Relaxed structures from a DFT study of interstitial He at the C core of the Frank partial of vacancy type in SiC (P63mc)

They can include metastable forms and reference structures, such as a clean host or a free molecule. Learned potentials proposed many of the starting structures, and made any amorphous part.

The defect in the dipole's cell (C360HeSi360, charge +2), relaxed in r2SCAN:
721
Lattice="15.9459 -19.0004 0.0069 16.0182 19.0004 0.1043 0 0 12.3107" pbc="T T T"
Si 17.693 -13.535 0.038
C 17.714 -11.622 0.044
Si 16.004 -5.935 0.044
Si 12.6 -3.369 0.039
Si 3.511 0.344 0.036
C 3.554 2.271 0.038
Si 21.263 -10.863 0.067
C 21.261 -8.983 0.062
Si 19.482 -8.423 0.053
Si 24.807 -8.037 0.067
C 19.496 -6.54 0.061
Si 21.25 -5.859 0.069
C 16.059 -4.065 0.067
C 21.268 -3.995 0.083
Si 17.82 -3.438 0.083
C 17.896 -1.565 0.117
C 12.747 -1.539 0.101
Si 11.055 -0.916 0.108
Si 16.162 -0.94 0.11
Si 21.371 -0.911 0.134
C 11.036 0.88 0.138
C 16.127 0.925 0.136
Si 14.394 1.542 0.126
C 8.952 2.835 0.11
Si 5.347 2.978 0.079
C 14.286 3.4 0.112
C 19.487 3.423 0.13
Si 10.727 3.738 0.108
Si 21.244 3.991 0.132
Si 16.03 4.055 0.115
C 5.355 4.916 0.07
C 10.678 5.591 0.095
Si 7.103 5.76 0.083
C 16.005 5.927 0.101
C 21.27 5.851 0.097
Si 12.456 6.371 0.095
Si 17.769 6.573 0.1
C 7.126 7.66 0.073
C 12.469 8.247 0.084
C 17.77 8.467 0.083
Si 10.663 8.682 0.079
Si 15.994 9.08 0.082
C 10.669 10.56 0.065
He 5.895 -0.739 0.18
Si 9.236 1 0.184
Si 19.541 1.553 0.189
C 21.275 0.918 0.28
C 8.061 -3.382 1.308
Si 8.007 -5.279 1.416
C 25.258 0.463 1.352
C 16.757 -16.74 1.542
C 13.225 -14.038 1.526
Si 15.019 -13.483 1.549
C 9.73 -11.108 1.515
Si 13.287 -10.83 1.541
C 13.279 -8.941 1.545
C 7.953 -8.401 1.485
Si 11.531 -8.172 1.52
C 11.551 -6.292 1.518
C 6.189 -5.675 1.48
Si 9.881 -3.09 1.52
C 2.64 -2.885 1.487
Si 4.464 -2.286 1.496
Si 24.237 -1.102 1.537
Si 0.744 0.336 1.514
Si 27.178 0.531 1.5
C 18.598 -14.175 1.582
Si 20.376 -13.467 1.603
C 15.042 -11.568 1.56
C 20.394 -11.557 1.603
Si 18.601 -10.975 1.587
C 18.605 -9.084 1.588
C 23.932 -8.745 1.606
Si 16.839 -8.453 1.574
Si 22.127 -8.295 1.603
C 16.862 -6.567 1.583
C 22.131 -6.431 1.607
Si 13.369 -5.854 1.556
Si 18.627 -5.933 1.6
Si 23.878 -5.706 1.6
C 18.667 -4.062 1.619
C 13.436 -4.003 1.581
C 23.857 -3.887 1.595
Si 15.218 -3.429 1.606
Si 20.415 -3.401 1.628
Si 25.508 -2.974 1.594
C 29.114 -2.934 1.582
C 15.311 -1.563 1.644
Si 13.592 -0.934 1.643
C 4.397 -0.307 1.627
C 30.87 -0.302 1.589
C 6.288 2.391 1.637
C 27.356 2.52 1.584
Si 2.623 2.909 1.569
Si 29.173 3.028 1.611
Si 8.01 3.319 1.646
C 11.664 3.299 1.649
Si 23.87 3.798 1.576
Si 13.407 3.982 1.648
C 8.018 5.214 1.628
C 23.927 5.644 1.588
C 13.364 5.831 1.636
C 18.636 5.933 1.642
Si 25.748 5.996 1.607
Si 9.772 6.097 1.631
Si 15.124 6.535 1.637
Si 20.412 6.509 1.633
C 9.798 7.976 1.62
Si 7.985 8.382 1.611
C 15.124 8.42 1.623
C 20.418 8.393 1.615
Si 23.994 8.709 1.601
Si 13.332 8.94 1.62
Si 18.658 9.081 1.619
C 13.325 10.839 1.606
C 18.651 10.984 1.607
Si 11.518 11.298 1.602
Si 22.213 11.406 1.599
Si 16.866 11.637 1.606
C 11.505 13.212 1.593
C 16.856 13.562 1.596
Si 13.225 14.088 1.589
Si 18.653 14.182 1.594
Si 14.969 16.757 1.585
C 20.507 -1.541 1.665
C 10.038 -1.25 1.656
Si 18.751 -0.936 1.662
C 8.825 -0.262 1.705
C 13.564 0.91 1.664
C 18.698 0.928 1.715
Si 11.828 1.487 1.673
Si 16.963 1.561 1.68
C 16.89 3.437 1.657
C 22.085 3.361 1.676
Si 18.639 4.057 1.664
Si 22.166 1.517 1.859
C 7.519 -0.716 2.052
Si 6.089 0.503 2.083
Si 7.246 -2.579 2.8
Si 24.474 1.275 2.835
C 14.025 -16.689 3.047
Si 8.864 -7.88 3.021
C 8.866 -5.985 2.981
Si 5.339 -4.946 3.021
C 5.389 -2.969 3.002
Si 15.848 -16.086 3.077
C 15.901 -14.164 3.091
Si 17.693 -13.534 3.116
Si 12.374 -13.302 3.063
C 17.715 -11.621 3.122
C 12.384 -11.39 3.076
Si 15.94 -10.964 3.104
Si 21.261 -10.863 3.145
Si 10.639 -10.585 3.056
C 15.946 -9.073 3.107
C 21.261 -8.983 3.14
C 10.613 -8.696 3.055
Si 14.191 -8.376 3.089
Si 19.481 -8.423 3.131
Si 24.806 -8.037 3.145
C 14.221 -6.5 3.096
C 19.496 -6.54 3.139
C 24.811 -6.168 3.139
Si 16.004 -5.935 3.121
Si 21.25 -5.859 3.147
Si 10.696 -5.615 3.052
Si 26.531 -5.267 3.138
C 16.059 -4.065 3.144
C 10.76 -3.751 3.07
Si 12.597 -3.369 3.118
Si 23.005 -3.313 3.132
C 26.502 -3.339 3.132
Si 28.161 -2.334 3.116
C 23.167 -1.417 3.106
C 1.648 -0.312 3.066
C 28.051 -0.271 3.066
Si 3.438 0.333 3.123
Si 29.939 0.358 3.12
C 3.542 2.275 3.12
C 24.689 3.092 3.097
Si 26.534 3.322 3.127
C 5.348 4.941 3.146
C 26.595 5.243 3.147
Si 23.07 6.324 3.136
C 23.075 8.198 3.138
C 10.669 10.56 3.143
C 21.313 10.847 3.141
C 15.982 10.984 3.147
Si 14.181 11.552 3.143
Si 19.55 11.592 3.143
C 14.156 13.494 3.131
C 19.551 13.522 3.133
Si 15.936 14.19 3.133
C 15.904 16.12 3.126
Si 17.718 16.759 3.137
C 21.269 -3.995 3.16
Si 17.82 -3.438 3.161
C 17.896 -1.565 3.194
C 12.74 -1.538 3.178
Si 11.044 -0.919 3.192
Si 16.161 -0.94 3.187
Si 21.371 -0.911 3.211
C 11.032 0.878 3.216
C 16.127 0.926 3.213
Si 14.394 1.542 3.202
C 8.954 2.837 3.189
Si 5.33 3.031 3.161
C 14.286 3.4 3.189
C 19.487 3.423 3.208
Si 10.73 3.74 3.186
Si 21.244 3.991 3.209
Si 16.03 4.055 3.193
C 10.678 5.592 3.173
Si 7.104 5.767 3.161
C 16.005 5.927 3.178
C 21.27 5.851 3.175
Si 12.457 6.371 3.173
Si 17.769 6.573 3.177
C 7.126 7.662 3.151
C 12.469 8.247 3.162
C 17.77 8.467 3.161
Si 10.663 8.682 3.157
Si 21.323 8.953 3.15
Si 15.994 9.08 3.16
Si 9.238 1.008 3.302
Si 19.542 1.553 3.266
C 21.276 0.918 3.358
C 8.056 -3.378 4.397
C 25.258 0.463 4.43
Si 8.007 -5.275 4.499
Si 6.103 0.465 4.497
C 16.754 -16.739 4.622
C 13.224 -14.038 4.603
Si 15.019 -13.482 4.627
C 15.042 -11.567 4.638
C 9.73 -11.108 4.592
Si 13.286 -10.83 4.619
C 13.279 -8.941 4.622
C 7.953 -8.401 4.563
Si 11.531 -8.172 4.598
C 11.552 -6.293 4.595
Si 13.369 -5.854 4.633
C 6.19 -5.675 4.558
Si 9.874 -3.078 4.601
C 2.64 -2.885 4.562
Si 4.465 -2.279 4.562
Si 24.237 -1.102 4.615
Si 0.739 0.337 4.602
Si 27.177 0.531 4.578
C 18.597 -14.172 4.662
Si 20.375 -13.464 4.689
C 20.394 -11.555 4.683
Si 18.6 -10.974 4.665
C 18.605 -9.083 4.665
C 23.932 -8.744 4.684
Si 16.838 -8.452 4.652
Si 22.127 -8.295 4.681
C 16.862 -6.566 4.661
C 22.131 -6.43 4.684
Si 18.627 -5.933 4.678
Si 23.878 -5.706 4.678
C 18.667 -4.062 4.696
C 13.437 -4.003 4.657
C 23.856 -3.887 4.673
Si 15.218 -3.429 4.683
Si 20.415 -3.401 4.705
Si 25.508 -2.974 4.672
C 29.113 -2.934 4.661
C 15.311 -1.563 4.72
C 20.507 -1.541 4.742
C 10.027 -1.237 4.741
Si 13.593 -0.935 4.718
Si 18.751 -0.936 4.739
C 4.38 -0.325 4.654
C 30.867 -0.302 4.673
C 13.567 0.91 4.739
C 6.277 2.416 4.71
C 27.355 2.52 4.661
Si 2.62 2.912 4.652
Si 29.172 3.028 4.689
Si 8.005 3.323 4.725
C 11.666 3.298 4.726
C 16.89 3.437 4.734
Si 23.87 3.798 4.654
Si 13.408 3.982 4.726
Si 18.639 4.057 4.742
C 8.017 5.218 4.705
C 23.927 5.644 4.665
C 13.365 5.831 4.714
C 18.636 5.933 4.719
Si 25.748 5.996 4.685
Si 9.772 6.098 4.709
Si 15.124 6.535 4.714
Si 20.412 6.509 4.711
C 9.798 7.976 4.698
Si 7.984 8.383 4.689
C 15.124 8.42 4.701
C 20.418 8.393 4.693
Si 23.994 8.709 4.678
Si 13.332 8.94 4.698
Si 18.658 9.081 4.697
C 13.325 10.839 4.684
C 18.651 10.984 4.685
Si 11.518 11.298 4.68
Si 22.213 11.407 4.677
Si 16.866 11.637 4.684
C 11.505 13.212 4.67
C 16.855 13.562 4.673
Si 13.225 14.088 4.667
Si 18.652 14.184 4.672
Si 14.968 16.757 4.665
C 8.812 -0.205 4.827
C 18.698 0.928 4.792
Si 11.831 1.486 4.752
Si 16.964 1.561 4.756
C 22.085 3.361 4.753
Si 22.166 1.516 4.937
C 7.462 -0.697 5.137
Si 7.234 -2.542 5.874
Si 24.474 1.275 5.913
C 14.023 -16.689 6.125
Si 12.374 -13.302 6.141
Si 10.639 -10.585 6.134
C 10.614 -8.697 6.132
Si 8.864 -7.882 6.098
C 8.868 -5.988 6.057
Si 10.698 -5.616 6.127
Si 5.34 -4.941 6.097
C 10.762 -3.751 6.143
C 5.386 -2.965 6.074
C 1.681 -0.307 6.143
C 28.049 -0.271 6.144
Si 15.846 -16.085 6.156
C 15.899 -14.163 6.169
Si 17.691 -13.533 6.195
C 17.714 -11.62 6.2
C 12.384 -11.391 6.154
Si 15.939 -10.964 6.182
Si 21.262 -10.861 6.223
C 15.946 -9.072 6.185
C 21.261 -8.982 6.217
Si 14.192 -8.376 6.166
Si 19.481 -8.423 6.209
Si 24.806 -8.036 6.222
C 14.221 -6.5 6.173
C 19.496 -6.539 6.217
C 24.81 -6.168 6.217
Si 16.005 -5.935 6.199
Si 21.25 -5.859 6.225
Si 26.531 -5.267 6.215
C 16.059 -4.065 6.221
C 21.269 -3.995 6.238
Si 12.599 -3.368 6.194
Si 17.821 -3.438 6.238
Si 23.005 -3.313 6.21
C 26.502 -3.34 6.21
Si 28.16 -2.334 6.194
C 23.166 -1.417 6.184
Si 3.503 0.34 6.187
Si 29.934 0.358 6.199
C 3.55 2.272 6.194
Si 5.34 2.995 6.236
C 24.689 3.092 6.174
Si 26.534 3.322 6.205
C 5.351 4.927 6.225
C 26.595 5.243 6.224
C 10.679 5.592 6.25
Si 7.101 5.765 6.239
Si 23.07 6.324 6.213
C 7.125 7.662 6.228
C 12.469 8.247 6.239
C 23.075 8.198 6.216
C 17.77 8.467 6.238
Si 10.663 8.682 6.234
Si 21.323 8.953 6.228
Si 15.995 9.08 6.238
C 10.669 10.561 6.221
C 21.313 10.847 6.218
C 15.982 10.984 6.225
Si 14.182 11.553 6.221
Si 19.55 11.593 6.221
C 14.158 13.495 6.208
C 19.551 13.523 6.21
Si 15.938 14.192 6.21
C 15.909 16.123 6.204
Si 17.727 16.764 6.213
C 17.897 -1.565 6.271
C 12.746 -1.539 6.254
Si 11.052 -0.914 6.264
Si 16.163 -0.94 6.263
Si 21.371 -0.911 6.289
C 11.044 0.882 6.296
C 16.129 0.925 6.289
Si 14.397 1.542 6.278
Si 19.541 1.553 6.344
C 8.958 2.838 6.266
C 14.287 3.4 6.266
C 19.486 3.423 6.286
Si 10.729 3.74 6.263
Si 21.243 3.991 6.287
Si 16.031 4.055 6.27
C 16.006 5.927 6.256
C 21.27 5.851 6.252
Si 12.457 6.371 6.251
Si 17.769 6.573 6.255
C 21.275 0.918 6.435
Si 9.244 1.003 6.352
C 8.063 -3.384 7.465
C 25.257 0.463 7.508
C 7.953 -8.403 7.64
C 6.191 -5.675 7.634
Si 8.009 -5.278 7.572
C 2.647 -2.881 7.64
Si 4.477 -2.278 7.633
C 16.755 -16.739 7.697
C 18.597 -14.173 7.737
C 13.224 -14.038 7.682
Si 15.019 -13.482 7.705
C 15.042 -11.567 7.716
C 9.73 -11.108 7.67
Si 18.6 -10.974 7.743
Si 13.287 -10.83 7.697
C 18.605 -9.082 7.743
C 13.279 -8.941 7.7
Si 16.838 -8.452 7.729
Si 11.531 -8.172 7.675
C 16.862 -6.566 7.739
C 11.553 -6.293 7.671
Si 13.37 -5.854 7.71
C 13.439 -4.004 7.734
Si 9.882 -3.086 7.676
C 29.114 -2.934 7.738
Si 24.237 -1.102 7.693
C 4.425 -0.32 7.725
C 30.869 -0.302 7.745
Si 0.742 0.337 7.669
Si 27.177 0.531 7.656
C 27.355 2.52 7.739
Si 2.622 2.91 7.722
Si 23.87 3.798 7.731
C 23.927 5.644 7.743
C 11.505 13.212 7.748
Si 13.225 14.088 7.744
Si 18.655 14.186 7.749
Si 14.969 16.758 7.741
Si 20.374 -13.463 7.76
C 20.393 -11.554 7.759
C 23.932 -8.744 7.762
Si 22.127 -8.295 7.759
C 22.131 -6.43 7.762
Si 18.627 -5.933 7.756
Si 23.878 -5.706 7.756
C 18.667 -4.062 7.774
C 23.856 -3.887 7.751
Si 15.22 -3.429 7.76
Si 20.415 -3.401 7.783
Si 25.508 -2.974 7.75
C 15.315 -1.563 7.797
C 20.507 -1.541 7.82
C 10.05 -1.247 7.817
Si 13.597 -0.934 7.795
Si 18.751 -0.936 7.817
C 13.574 0.91 7.817
Si 11.842 1.49 7.825
Si 16.963 1.561 7.834
C 6.291 2.402 7.775
Si 29.172 3.028 7.767
Si 8.014 3.324 7.797
C 11.668 3.301 7.804
C 16.89 3.436 7.812
C 22.085 3.361 7.831
Si 13.409 3.984 7.803
Si 18.638 4.057 7.82
C 8.018 5.218 7.782
C 13.366 5.832 7.792
C 18.636 5.933 7.797
Si 25.748 5.996 7.763
Si 9.773 6.098 7.786
Si 15.125 6.535 7.792
Si 20.412 6.509 7.789
C 9.798 7.977 7.775
Si 7.985 8.383 7.766
C 15.125 8.421 7.779
C 20.418 8.392 7.77
Si 23.994 8.709 7.755
Si 13.333 8.94 7.776
Si 18.659 9.081 7.774
C 13.326 10.839 7.762
C 18.652 10.985 7.762
Si 11.518 11.299 7.758
Si 22.213 11.407 7.754
Si 16.867 11.638 7.761
C 16.857 13.564 7.751
C 8.84 -0.243 7.874
C 18.698 0.928 7.87
Si 22.166 1.516 8.015
Si 6.103 0.495 8.136
C 7.521 -0.719 8.157
Si 7.251 -2.572 8.946
Si 24.474 1.275 8.991
C 8.871 -5.992 9.132
C 5.394 -2.966 9.148
C 14.025 -16.689 9.203
Si 15.848 -16.086 9.233
C 15.901 -14.164 9.247
Si 12.374 -13.302 9.219
C 12.384 -11.391 9.231
Si 10.639 -10.586 9.211
C 10.615 -8.698 9.209
Si 14.192 -8.376 9.244
Si 8.865 -7.884 9.175
Si 10.7 -5.618 9.205
Si 5.342 -4.944 9.173
C 10.768 -3.755 9.22
C 1.662 -0.311 9.212
C 28.052 -0.271 9.222
Si 17.693 -13.535 9.272
C 17.715 -11.622 9.278
Si 15.94 -10.964 9.259
Si 21.261 -10.863 9.301
C 15.946 -9.073 9.263
C 21.261 -8.983 9.295
Si 19.481 -8.423 9.286
Si 24.807 -8.037 9.3
C 14.221 -6.5 9.251
C 19.496 -6.539 9.294
C 24.811 -6.168 9.295
Si 16.005 -5.935 9.277
Si 21.25 -5.859 9.302
Si 26.531 -5.267 9.293
C 16.059 -4.065 9.299
C 21.268 -3.995 9.316
Si 12.602 -3.37 9.271
Si 17.821 -3.438 9.316
Si 23.005 -3.313 9.288
C 26.502 -3.339 9.288
Si 28.161 -2.333 9.272
C 17.897 -1.565 9.349
C 12.754 -1.541 9.332
C 23.166 -1.417 9.261
Si 11.064 -0.917 9.341
Si 16.163 -0.941 9.342
Si 3.461 0.33 9.255
Si 29.94 0.358 9.276
C 3.549 2.272 9.266
C 8.961 2.838 9.339
Si 5.336 3.028 9.305
C 24.689 3.093 9.252
Si 26.534 3.322 9.283
C 14.286 3.4 9.345
Si 10.733 3.741 9.34
Si 16.031 4.055 9.348
C 5.349 4.94 9.298
C 26.594 5.243 9.302
C 10.68 5.592 9.327
Si 7.105 5.767 9.315
C 16.006 5.927 9.334
C 21.27 5.851 9.33
Si 23.07 6.324 9.291
Si 12.458 6.372 9.328
Si 17.769 6.573 9.333
C 7.126 7.663 9.306
C 12.469 8.247 9.317
C 23.076 8.198 9.294
C 17.77 8.467 9.316
Si 10.663 8.682 9.312
Si 21.324 8.953 9.305
Si 15.995 9.08 9.315
C 10.67 10.56 9.299
C 21.313 10.847 9.295
C 15.982 10.984 9.302
Si 14.182 11.553 9.298
Si 19.551 11.593 9.298
C 14.157 13.494 9.286
C 19.553 13.523 9.288
Si 15.938 14.191 9.288
C 15.908 16.121 9.281
Si 17.724 16.76 9.288
Si 21.371 -0.911 9.367
C 11.055 0.88 9.366
C 16.129 0.925 9.369
Si 9.265 1.011 9.427
Si 14.396 1.542 9.358
Si 19.541 1.553 9.422
C 19.486 3.423 9.363
Si 21.243 3.991 9.365
C 21.275 0.918 9.513
C 8.073 -3.4 10.535
Si 6.127 0.472 10.544
Si 8.013 -5.288 10.648
C 25.258 0.463 10.585
C 9.73 -11.108 10.747
C 7.954 -8.402 10.718
C 6.192 -5.677 10.712
Si 9.887 -3.084 10.748
C 2.643 -2.885 10.716
Si 4.469 -2.283 10.707
Si 27.178 0.531 10.733
C 16.759 -16.74 10.776
C 18.6 -14.176 10.816
C 13.225 -14.038 10.759
Si 15.019 -13.483 10.782
Si 20.378 -13.47 10.844
C 15.042 -11.568 10.793
C 20.395 -11.558 10.839
Si 18.601 -10.976 10.821
Si 13.287 -10.83 10.774
C 18.606 -9.084 10.821
C 13.279 -8.941 10.777
C 23.932 -8.745 10.84
Si 16.839 -8.453 10.807
Si 22.127 -8.295 10.836
Si 11.531 -8.173 10.753
C 16.862 -6.567 10.817
C 22.131 -6.431 10.84
C 11.553 -6.294 10.75
Si 13.37 -5.854 10.788
Si 18.627 -5.933 10.833
Si 23.878 -5.706 10.834
C 13.438 -4.004 10.813
C 23.856 -3.887 10.829
Si 15.22 -3.429 10.839
Si 25.508 -2.974 10.828
C 29.115 -2.934 10.816
Si 24.237 -1.102 10.77
C 4.399 -0.318 10.786
C 30.874 -0.302 10.826
Si 0.75 0.336 10.753
C 27.355 2.52 10.817
Si 2.626 2.908 10.803
Si 29.173 3.028 10.844
Si 23.87 3.798 10.809
C 23.927 5.644 10.821
Si 25.748 5.996 10.84
Si 7.985 8.382 10.844
C 20.418 8.393 10.848
Si 23.994 8.709 10.833
C 13.326 10.839 10.84
C 18.651 10.984 10.839
Si 11.518 11.299 10.835
Si 22.213 11.406 10.832
Si 16.867 11.638 10.839
C 11.505 13.212 10.826
C 16.856 13.563 10.828
Si 13.226 14.088 10.822
Si 18.654 14.184 10.827
Si 14.971 16.758 10.819
C 18.667 -4.062 10.852
Si 20.415 -3.401 10.861
C 15.314 -1.563 10.877
C 20.506 -1.541 10.898
C 10.052 -1.243 10.886
Si 13.597 -0.935 10.875
Si 18.751 -0.936 10.895
C 8.848 -0.217 10.931
C 13.569 0.909 10.897
C 18.698 0.928 10.948
Si 11.835 1.487 10.907
Si 16.963 1.561 10.913
C 6.286 2.408 10.852
Si 8.008 3.321 10.873
C 11.665 3.299 10.883
C 16.89 3.436 10.89
C 22.085 3.361 10.909
Si 13.408 3.982 10.882
Si 18.638 4.057 10.897
C 8.019 5.216 10.858
C 13.365 5.831 10.87
C 18.636 5.933 10.875
Si 9.772 6.098 10.864
Si 15.124 6.535 10.87
Si 20.412 6.509 10.866
C 9.798 7.976 10.853
C 15.124 8.42 10.856
Si 13.332 8.94 10.853
Si 18.659 9.081 10.852
Si 22.166 1.516 11.092
C 7.512 -0.716 11.162
Si 7.257 -2.577 11.997
Si 24.474 1.275 12.068
C 8.869 -5.99 12.213
C 5.391 -2.976 12.225
C 14.025 -16.689 12.28
Si 15.848 -16.086 12.31
C 15.901 -14.164 12.324
Si 12.374 -13.302 12.296
C 12.384 -11.391 12.309
Si 15.94 -10.964 12.337
Si 10.639 -10.586 12.289
C 15.946 -9.073 12.34
C 10.614 -8.697 12.287
Si 14.192 -8.376 12.322
Si 8.865 -7.883 12.254
C 14.22 -6.5 12.33
Si 10.698 -5.618 12.283
Si 5.339 -4.944 12.25
C 10.764 -3.753 12.299
Si 28.161 -2.334 12.349
C 23.166 -1.417 12.339
C 1.69 -0.308 12.298
C 28.051 -0.271 12.299
C 24.689 3.092 12.33
C 24.811 -6.168 12.372
Si 26.531 -5.267 12.371
Si 23.005 -3.313 12.365
C 26.502 -3.339 12.365
Si 29.938 0.358 12.353
Si 26.534 3.322 12.361
C 26.595 5.243 12.38
Si 23.07 6.324 12.369
C 23.076 8.198 12.371
Si 21.323 8.953 12.383
C 21.313 10.847 12.373
C 15.982 10.984 12.38
Si 14.182 11.553 12.376
Si 19.55 11.592 12.376
C 14.158 13.495 12.364
C 19.55 13.521 12.366
Si 15.939 14.192 12.365
C 15.91 16.123 12.359
Si 17.73 16.763 12.367
